We ran HSE06 on a (103) slab of HgCu2CaBa2O6 (Hg1212) (outermost layer O, subsurface O and Ba, from the bulk band edges) and found that its electron affinity is 3.36 eV.
We ran r²SCAN+rVV10 with HSE06 band edges on a H interstitial defect in In3AsP2 (Cc) (in the growth limit that most favours this defect) and found that its formation energy with Fermi level at valence band top (charge +1) is 0.93 eV, its formation energy with Fermi level at valence band top (charge 0) is 2.00 eV and its formation energy with Fermi level at valence band top (charge -1) is 3.09 eV.
When a complex of a Si atom occupying an Al lattice site and an O vacancy in rhombohedral perovskite AlLaO3 is calculated with r2SCAN, the binding energy (positive if they attract) (Si_Al(+1) + v_O(+2) → Si_Al–v_O(+3)) is -0.08 eV, the binding energy (positive if they attract) (Si_Al(+1) + v_O(+1) → Si_Al–v_O(+2)) is -0.04 eV and the binding energy (positive if they attract) (Si_Al(+1) + v_O(0) → Si_Al–v_O(+1)) is 0.20 eV.
We ran HSE06 on Be migration by the vacancy mechanism in GaAs (F-43m) (zinc-blende, on Ga's site, paired with a vacancy of Ga, charge -4) (remark: The guest and the vacancy have formal charges of one sign, so they may repel, and be kept together only by the definition) and found that its migration barrier (in all three dimensions) is 2.11 eV and its top of the highest hop in which the guest moves is 2.11 eV.
When a neutral Y vacancy in Ba3YIr2O9 (P63/mmc) (Y-rich) is calculated with r2SCAN, the formation energy is 9.38 eV.
We ran HSE06 on a (021) slab of Cu2SiTe3 (Cc) (outermost layer half a layer of Te, subsurface Cu, Te and Cu, from the bulk band edges) and found that its electron affinity is 4.36 eV.
When a (331) slab of pyrochlore Pt2Nd2O7 (outermost layer 2 O, subsurface O, from the bulk band edges) is calculated with r2SCAN (remark: 4f levels left out), the electron affinity is 4.07 eV.
When Al as a dilute alloying solute in Sn4Ni3 (C2/m) is calculated with r2SCAN (remark: it replaces Sn; with a chemical potential of 0.0 eV for the replaced atom), the heat of solution from its element is -0.26 eV.
When a neutral O vacancy in MgHf2O5 (Cmcm) (site 8f at 0 0.31 0.07, O-rich) is calculated with r2SCAN, the formation energy is 6.88 eV.
When a (100) slab of MgCa3Sr4 (P4/mmm) (outermost layer half a layer of Sr, subsurface Ca3Mg) is calculated with r2SCAN, the mean surface energy is 0.53 J/m² and the mean tensile surface stress averaged over directions is 0.2 N/m.
We ran r²SCAN+rVV10 with HSE06 band edges on a S antisite on the Mo site in bulk Janus 2H-MoSeS (remark: further charges may be stable) and found that its zero phonon line (hole capture at charge -1) is 0.75 eV, its relaxation energy (hole capture at charge -1) is 0.04 eV, its emission peak if radiative (hole capture at charge -1) is 0.71 eV and its emission width at 300 K (hole capture at charge -1) is 0.11 eV.
We ran r²SCAN with HSE06 band edges on an O vacancy in K2GeI6O18 (R-3) (18f site, fractional coordinates 0.06, 0.54, 0.12) (remark: further charges may be stable) and found that its transition level above valence band (+2/0) is 1.75 eV and its transition level below conduction band (+2/0) is 2.78 eV.
We ran HSE06 on Sr on Hf's site next to Ti on Hf's site in HfZrO4 (Pc) (an ordered alloy) and found that its binding energy (positive if they attract) (Sr_Hf(-2) + Ti_Hf(0) → Sr_Hf–Ti_Hf(-2)) is 0.34 eV, its binding energy (positive if they attract) (Sr_Hf(-2) + Ti_Hf(-1) → Sr_Hf–Ti_Hf(-3)) is -0.19 eV and its binding energy (positive if they attract) (Sr_Hf(-2) + Ti_Hf(-2) → Sr_Hf–Ti_Hf(-4)) is -0.44 eV.
We ran HSE06 on a vanadium atom occupying a Zn lattice site in Zn4CdTe4Se (Imm2) (Wyck. 4d, x/a = 0, y/b = 0.4, z/c = 0.03) and found that its transition level above valence band (+1/0) is 0.67 eV and its transition level below conduction band (+1/0) is 1.36 eV.
When a statistically disordered mixed crystal of Y3Ru0.5Rh0.5 (Pnma) is calculated with r2SCAN, the formation energy is -0.40 eV/atom.
We ran r²SCAN with HSE06 band edges on a vanadium atom occupying a Zn lattice site in ZnCdGe2P4 (I-4) (in the growth limit that most favours this defect) (remark: further charges may be stable) and found that its formation energy with Fermi level at valence band top (charge +2) is 0.81 eV, its formation energy with Fermi level at valence band top (charge +1) is 0.44 eV, its formation energy with Fermi level at valence band top (charge 0) is 1.32 eV, its formation energy with Fermi level at valence band top (charge -1) is 3.06 eV, its formation energy with Fermi level at valence band top (charge -2) is 5.20 eV and its formation energy with Fermi level at valence band top (charge -3) is 7.66 eV.
When a Zr vacancy in Zr3Sr2O8 (C2/m) (4h site at (0, 0.26, 0.5)) is calculated with r²SCAN with HSE06 band edges (remark: further charges may be stable), the unpaired electrons (charge +3) is 1, the unpaired electrons (charge +2) is 0.00, the unpaired electrons (charge +1) is 1, the unpaired electrons (charge -1) is 1, the unpaired electrons (charge -2) is 0.00 and the unpaired electrons (charge -4) is 0.00.
We ran r²SCAN with HSE06 band edges on a Cu vacancy in Cu3P4S3Br3 (Pnma) (defect on 8d at 0.18, 0.02, 0.47, atomic chemical potentials from the phases the material would decompose to) (remark: further charges may be stable) and found that its formation energy with Fermi level in mid gap is -0.14 eV.
When a (001) slab of V2Ti2GaSe8 (Imm2) (outermost layer 2 Se, subsurface 2 Se and 2 Ti and, on the other side, outermost layer 2 Se, subsurface 2 Se and 2 V) is calculated with r2SCAN, the mean surface energy is 0.32 J/m² and the mean tensile surface stress averaged over directions is 1.2 N/m.
When a (011) slab of Rh2SrO4 (Pmmn) (outermost layer half a layer of Rh, subsurface 2 O and Sr, from the bulk band edges) is calculated with r2SCAN, the ionization energy is 4.57 eV.
We ran r²SCAN with HSE06 band edges on a Cl atom occupying an O lattice site in spinel Rh2ZnO4 and found that its unpaired electrons (charge +1) is 0.00, its unpaired electrons (charge 0) is 1 and its unpaired electrons (charge -1) is 2.
We ran r2SCAN on a (10-10) slab of PdLi2 (P6/mmm) (outermost layer Li, subsurface Pd) and found that its work function is 2.85 eV.
When a (110) slab of AuRb (Pm-3m) (outermost layer AuRb, subsurface AuRb, from the bulk band edges) is calculated with HSE06, the ionization energy is 3.04 eV.
We ran r²SCAN+rVV10 on Ag2TcCl6 (R-3) and found that its exfoliation energy without relaxing the layer is 32.2 meV/Å², its layer spacing in the crystal is 5.56 Å and its shortest contact between layers is 3.13 Å.